* Ti5Rh4Zn [P4/mmm, No. 123]: DFT-r2SCAN CIELAB lightness L* 71, a* 6, CIELAB b* -1, CIELAB chroma 6
* BaPa4O10 [I4/mmm, No. 139]: DFT-r2SCAN CIELAB lightness L* 38, a* 3, CIELAB b* -10, CIELAB chroma 10
* MgNi2Si2 [I4/mmm, No. 139]: DFT-r2SCAN CIELAB lightness L* 83, a* -2, CIELAB b* 19, CIELAB chroma 19
* Ba2CuAsP [Pmmn]: r2SCAN+rVV10 CIELAB lightness L* 64, a* -6, CIELAB b* 2, CIELAB chroma 6
* Hg2(HF2)F4 [C2/m, No. 12]: DFT-r2SCAN CIELAB lightness L* 55, a* 9, CIELAB b* 30, CIELAB chroma 31
* YMgTl [P-62m, No. 189]: DFT-r2SCAN CIELAB lightness L* 82, a* -2, CIELAB b* 3, CIELAB chroma 3
* NiIrZnSn [F-43m, No. 216]: DFT-r2SCAN CIELAB lightness L* 73, a* 0.00, CIELAB b* 5, CIELAB chroma 5
* BaSr3In4 [P4/mmm, No. 123]: DFT-r2SCAN CIELAB lightness L* 81, a* 1, CIELAB b* -5, CIELAB chroma 5
* Zr2Cu2Si3 [Cmcm]: DFT-r2SCAN CIELAB lightness L* 78, a* -1, CIELAB b* 3, CIELAB chroma 3
* CaRh5P2 [Immm]: DFT-r2SCAN CIELAB lightness L* 79, a* 3, CIELAB b* 1, CIELAB chroma 3
* Zr6MnTe2 [P-62m]: DFT-r2SCAN CIELAB lightness L* 79, a* 0.00, CIELAB b* 5, CIELAB chroma 5
* BaMg2Ag4Zn [R-3m, No. 166]: DFT-r2SCAN CIELAB lightness L* 85, a* 8, CIELAB b* -4, CIELAB chroma 9
* VMoRh3 [C2/c]: DFT-r2SCAN CIELAB lightness L* 86, a* 1, CIELAB b* -1, CIELAB chroma 1
* Ba2Sr2Mg3 [R-3m]: DFT-r2SCAN CIELAB lightness L* 76, a* 0.00, CIELAB b* 3, CIELAB chroma 3
* InSn2Te4 [I-42d, No. 122]: r2SCAN+rVV10 CIELAB lightness L* 69, a* 7, CIELAB b* -8, CIELAB chroma 11
* La3Cu2Ge3 [Cmcm]: DFT-r2SCAN CIELAB lightness L* 74, a* 2, CIELAB b* 3, CIELAB chroma 4
* CeEuP2 [R-3m]: r2SCAN+rVV10 CIELAB lightness L* 70, a* 1, CIELAB b* 6, CIELAB chroma 6
* Zr5Pd [Cmmm, No. 65]: DFT-r2SCAN CIELAB lightness L* 80, a* 4, CIELAB b* 4, CIELAB chroma 5
* Ti8C3N [P63mc]: DFT-r2SCAN CIELAB lightness L* 74, a* 2, CIELAB b* 7, CIELAB chroma 8
* Mg6IrAg2 [P-3m1, No. 164]: DFT-r2SCAN CIELAB lightness L* 88, a* 1, CIELAB b* 1, CIELAB chroma 2
* Sc2CoGaC [P4/mmm, No. 123]: DFT-r2SCAN CIELAB lightness L* 77, a* 1, CIELAB b* 3, CIELAB chroma 4
* ScTiCoRu [P4mm, No. 99]: DFT-r2SCAN CIELAB lightness L* 77, a* 0.00, CIELAB b* -1, CIELAB chroma 1
* Y2ScRhAl3Ge2 [Amm2, No. 38]: DFT-r2SCAN CIELAB lightness L* 75, a* 1, CIELAB b* -2, CIELAB chroma 2
* Mg2Pt2Al [C2/c, No. 15]: DFT-r2SCAN CIELAB lightness L* 80, a* -2, CIELAB b* 9, CIELAB chroma 10